Simulation summary

With rev-vdW-DF2, we obtain for O adatom on Ru(0001) a nearest-neighbour O_ads–Ru_surf distance of 1.99 Å.